Computed values

Task: estimate the PET-MAD-S 1.6 (machine-learned potential) result for Cu_Au (site 1 of 4) in Au4In3Sn3 in P3m1, No. 156 (1 in 12).
Answer: substitution energy 0.60 eV